When WCl5 adsorbed on a full inhibitor layer of (dimethylamino)trimethylsilane (bound by SiMe3(NMe2) + H* → SiC3H9* + C2H7N; 2.8 per nm²) on a-SiO₂ with a surface OH coverage of 4.1 per nm² (supercell area of 1.45 nm²) is calculated with rev-vdW-DF2//r2SCAN+rVV10 (remark: not checked against measurements; one patch of a glass that a learned potential made; the slab has a lower form), the adsorption energy for molecular (undissociated) adsorption, negative if favorable is -0.45 eV. We ran RPBE//rev-vdW-DF2 on the surface reaction CCHCHCHCC(ads) + O(ads) → CCCHCHCC(ads) + OH(ads) on Mo(321) and found that its activation energy relative to the separately adsorbed reactants is 1.81 eV. When the surface reaction CH₃N(C)CH₃(ads) + O(ads) → CH₃N(C)CH₂(ads) + OH(ads) on W(110) is calculated with r2SCAN+rVV10//rev-vdW-DF2 (remark: the same calculation in rev-vdW-DF2 missed its lab check), the activation energy relative to the separately adsorbed reactants is 1.46 eV. When the fragmentation of an isolated SeH(NH₂) molecule into SeH⁻ and NH₂ upon electron attachment is calculated with CCSD(T)//ωB97X-D3(BJ) (remark: not checked against measurements), the 0 K thermochemical limit for the reaction is 0.20 eV.